First-principles data

With HSE06+D3, we obtain for MgO (Fm-3m) a magnetic moment of 0.00 μ_B/atom.
With DD-r2SCANH with spin-orbit coupling, we obtain for In₂₇SbP₂₆ (#216) a computed VBM–CBM gap of 1.37 eV.
With hybrid DFT (HSE06), we obtain for cadmium cyanamide (CdCN₂) (#166) a HSE06 conduction-band complexity factor of 3.2, a smallest principal electron effective mass (HSE06) of 0.51 m0, a maximum eigenvalue of the electron effective mass tensor at the HSE06 level of 0.81 m0, an assured HSE06 conduction-band complexity factor of 1.5, an assured conduction-band density of states effective mass at the HSE06 level of 0.93 m0 and a smallest HSE06 direct gap between the first and second conduction bands near the band edge (up to 5 eV) of 3.33 eV.
Calculations on K₃Pt₆AuB₂ (#166) with DFT (r2SCAN) yield a volume per atom of 17.6 A^3/atom.
Calculations on LiEuCu2As2 (P-3m1) with DFT (r2SCAN) yield a volumetric mass density of 7.02 g cm⁻³, a formation energy ΔE_cp relative to the most competing phases of -30 meV per atom, an atomization energy per atom of 3.63 eV atom⁻¹ and a density of states at the Fermi level of 0.57 per eV per atom.
With r2SCAN+rVV10, we obtain for YVB₄ (#55) a K_0 of 217 GPa.
With DFT (r2SCAN), we obtain for the (100) surface of MgZnS2 (P-4m2) (remark: from the mean of two faces 0.6 eV apart) an electron affinity (semilocal DFT) of 3.39 eV and an E_vac − E_VBM (semilocal DFT) of 6.56 eV.
Calculations on Ca₃MgTe₄ (#65) (carriers: holes) with HSE06 with spin-orbit coupling where it matters, at 300 K yield a HSE06 hole DOS mass of 0.61 m0.
Calculations on Tm₃RhGe₂ (#62) with DFT (r2SCAN) yield a shear modulus of elasticity of 43 GPa and a Young's modulus E of 112 GPa.
Calculations on a neutral vacancy on the oxygen sublattice (V_O) in Fe₂GeO₅ (#2) with DFT (r2SCAN) yield a change in total supercell magnetisation on introducing a vacancy of 0.62 μ_B.
Calculations on LiLuW₂O₈ (#13) with DFT (r2SCAN) yield a volume per atom of 11.9 A^3/atom.
With DFT (r2SCAN), we obtain for SrAg2In (Pnma) a K_0 of 51 GPa.
Calculations on BaSr₂CoO₅ (#140) with hybrid DFT (HSE06) yield an E_form of -2.27 eV atom⁻¹.
With DFT (r2SCAN), we obtain for the (110) surface plane of ordered CuIn₀.₅Al₀.₅Se₂ (#82) an E_surf of 0.55 J/m^2.
Calculations on La₃GaN (#140) (spin polarisation off) with DFT (r2SCAN) yield an E_form of -0.96 eV atom⁻¹.
Calculations on AgAu3S2 (R-3m) with DFT (r2SCAN) yield an E_form of -0.12 eV atom⁻¹.
Calculations on CuTaS₃ (#62) with an optimally tuned hybrid (PBE-based) yield a tuned short-range Fock exchange fraction α of 23.5 % and a spread of the WF selected for tuning of 2.39 Å².
With DFT (r2SCAN), we obtain for hydrogen at an interstitial site (Hᵢ) in YPd₂Si₂ (#139) a binding energy E_b of one inserted H atom of -0.54 eV, a ΔV_rel(H_i) of 2.3 Å^3 and a change in total magnetization of the cell upon insertion of one H atom of 0.00 μ_B.
With r2SCAN+rVV10, we obtain for C₃O₂S₂F₄ (#14) a volume per atom of 14.6 A^3/atom.
Calculations on Ba₃Ir₂O₇ (#139) with DFT (r2SCAN) yield a volumetric mass density of 8.72 g cm⁻³, a formation energy ΔE_cp relative to the most competing phases of 55 meV per atom, an atomization energy per atom of 5.32 eV atom⁻¹ and a density of states at the Fermi level of 0.42 per eV per atom.
With DFT (r2SCAN), we obtain for TbPd5Al2 (I4/mmm) a volumetric mass density of 9.85 g cm⁻³, a formation energy ΔE_cp relative to the most competing phases of -47 meV per atom and a density of states at the Fermi level of 0.23 per eV per atom.
With hybrid DFT (HSE06), we obtain for BaBiO2(NO3) (Cm) a computed direct band gap of 3.52 eV.
Calculations on Mo3Rh4 (Immm) with DFT (r2SCAN) yield a magnetic moment of 0.00 μ_B/atom.
Calculations on Sn₇TaW₈O₃₂ (#1) with DFT (r2SCAN) yield a magnetic moment of 0.01 μ_B/atom.